First-principles data

With r2SCAN+rVV10 shifted to the HSE06 gap, we obtain for Li6ZnI8 [Fm-3m] an onset of direct absorption at 10 per μm of 4.69 eV, a direct absorption at 589 nm of 0.00 per μm and an efficiency of an ideal solar cell 0.5 μm thick by direct absorption of 2.4 %.
With r2SCAN+U, we obtain for Ca₁₅NiIr₄O₂₄ [C2] a states at the Fermi level of 0.19 per eV per atom.
With DFT (r2SCAN), we obtain for ZrTiCSe [P6̄m2] a wavelength (dip in reflectance) of 460 nm and a reflectance (dip in reflectance) of 31 %.
With r2SCAN+rVV10, we obtain for Cs3RbMg2Br8 [P-3m1] a mean Bader basin volume (Cs) of 43.7 Å³, a mean Bader basin volume (Rb) of 25.9 Å³, a mean Bader basin volume (Mg) of 6.3 Å³ and a mean Bader basin volume (Br) of 48.6 Å³.
With DFT (r2SCAN), we obtain for Sr₂PtO₃ [Immm] a gap slope with pressure of 11.2 meV/GPa, a theoretical gap slope with log volume of -1.19 eV, a theoretical least direct gap slope with log volume of -2.20 eV and a hydrostatic bulk modulus of 106 GPa.
Calculations on double perovskite NaLa₂RuO₆ with DFT (r2SCAN) yield a Curie Weiss temperature of -51 K.
Calculations on BaAg4Sb2 [P42/mnm] with DFT (r2SCAN) yield a resistivity times mean free path along worst axis of 52.4 ×10⁻¹⁶ Ω m².
Calculations on C12H10MnN4O10 [C2/c] with r2SCAN+rVV10 yield a largest spin moment within a sphere of 4.15 μB.